Simulation summary

We ran PBEsol+D3(BJ) on the (100) Be₂CaGe₂ surface (P4/nmm, #129) (film thickness 6.0 Å) and found that its work function is 4.2 eV. When the (010) Cu₂MgO₃ surface (Pmmn, #59) (film thickness 4.8 Å) is calculated with DFT-PBE, the work function is 5.5 eV.